Simulation summary

Within optB88-vdW, Sr substituting for Mg in post-perovskite MgGeO3 (Cmcm) (1 in 6) (remark: doubtful: it includes the strain energy of another functional's geometry) is found to have an energy of substitution of 0.3 eV.
Within MS-PBEl, Ga7AlAs2Sb6 (Cm) is found to have a calculated largest energy gap near the Fermi level of 0.261 eV and a calculated electronic gap between occupied and empty levels of 0.261 eV.
the Ag2H2F5 (100) surface (Immm, orthorhombic) (7.1 Å thick film) was studied in OFR2, where its CBM depth below vacuum equals 6.4 eV.
the InGa2Al3P6 (100) surface (C2, monoclinic) (5.9 Å thick film) was studied in r²SCAN, where its surface energy σ equals 1.0 J/m2.
Within r²SCAN, the Ge_Al defect (next to 4 As) in Ga5Al2P3As4 (P1, triclinic) (substitution level 1/4) is found to have an a-axis lattice constant of 3.962 angstrom, a length of lattice vector b of 6.836 angstrom, a unit cell dimension c of 11.88 angstrom, an average distance from the dopant site to its 4 nearest neighbors of 2.498 angstrom and a change in average atomic volume of 0.922 %.
The Co_Ni defect in CuAu-type NiPt (substitution level 1/16) was studied in PBEsol, where its a-axis lattice constant equals 2.678 angstrom, its unit cell dimension c equals 3.582 angstrom, its average distance from the dopant site to its 12 nearest neighbors equals 2.625 angstrom and its change in average atomic volume equals 0.091 %.
Within PBEsol, the TiSnS3Se (110) surface (Imm2, orthorhombic) (15.1 Å thick film) is found to have a CBM depth below vacuum of 5.5 eV.
ZrSe2Cl2 (C2/m, monoclinic) was studied in LDA (remark: doubtful: it includes the strain energy of another functional's geometry), where its formation enthalpy equals -1.5 eV/atom.